When AcBeThN3 [P21/m] is calculated with r2SCAN, the formation energy is -1.5 eV/atom.
We ran r2SCAN on SrHg2 [Imma] and found that its formation energy is -0.6 eV/atom.